First-principles data

compound	system	functional	remark	result
tetragonal (P42/nmc) ZrO2 with Ti on 6.25% of the cation sites	clamped to the polar phase's (001) plane at +1% biaxial strain, in its own lowest orientation, one quasi-random Zr30Ti2O64 cell	DFT-LDA	the same calculation in r2SCAN+rVV10 missed its lab check	mean static dielectric constant at fixed strain 43.9; static εzz at fixed strain, z along the film normal and the fourfold axis normal to z 56.5; lowest principal static dielectric constant at constant strain 19.5; intermediate principal low-frequency dielectric constant at constant strain, ionic plus electronic 48.3; largest principal static dielectric constant at fixed strain 63.8
amorphous In-Ga-Zn-O (In:Ga:Zn = 5:1:6)	O atom (bonded to 3 In and 1 Zn; 2.90 Å from the defect) at interstitial H (charge +1; as a hydroxyl; nearest metals In at 2.5 Å, In at 2.7 Å, In at 2.7 Å, Zn at 2.8 Å and Zn at 3.0 Å)	r2SCAN meta-GGA	such values missed their lab check; a learned potential made the glass	C_Q (e²qQ/h) of ¹⁷O 3.17 MHz; quadrupolar asymmetry parameter ηQ 0.53
[MoOCl2(OH)2(H2O)]⁻ dissolved in water	octahedral coordination, spin doublet	ωB97M-V/SMD//B3LYP-D4 with 12 explicit outer waters	-	net IAO charge on the outer-sphere waters -0.12 e
dimerized Si0.5Ge0.5(100) (2×1) with one H at each end of every dimer, after O adsorption at an areal density of 6.5 atoms per nm²	removal of one surface atom as SiO(g), 1.23 nm² surface cell	RPBE//r2SCAN+rVV10	not checked against measurements; a rebuilt layer, which a real surface needn't reach; an upper bound; one random arrangement of the alloy	ΔE_rem (minimum over sites found, any ligands supplied by the surface) 3.00 eV
bare anatase TiO2(101)	reaction MoO2Cl2 → MoO2Cl* + Cl* (dissociative adsorption), 1.16 nm² cell	r2SCAN+rVV10	-	zero-point correction to Ea from the adsorbed state 0.00 eV; ZPE correction to the apparent activation barrier, measured from the separated reactants 0.01 eV; ΔZPE_ads before reaction 0.01 eV; ZPE(product) − ZPE(separated reactants) 0.03 eV
hydroxylated α-Al2O3(0001) with a bridging OH density of 15.3 nm⁻²	band of the Al-O stretch of OH bonded to two Al (one mode per cell) at the reacting site after the step O-H* + MoF6 → O-MoF5* + HF, cell area 1.4 nm²	r2SCAN+rVV10	such values missed their lab check in r2SCAN+rVV10; the product may have lower forms; less sure, as it couples to atoms that were held	harm. freq. 708 cm⁻¹
a free-standing (112) film of 8 cation layers cut from tetragonal (P42/nmc) HfO2	indexed on a 3.6 × 3.6 × 5.2 Å cell, with 4 H2O taken up on each face per 36 Å² cell	one-shot HSE06 on r2SCAN+rVV10 orbitals and geometries	not checked against measurements; it may have no barrier to the lower form; some molecules are loosely bound and turn easily; sensitive to the arrangement of H; only metastable; the k-mesh can miss a band edge	EA (bulk band edge, mean of both faces) 0.67 eV
the reaction CCN* → C2* + N* on Si-terminated MnP-type RhSi(011) (axes b < a < c)	-	rev-vdW-DF2	not checked against measurements	reaction energy for separately adsorbed reactants and products 1.33 eV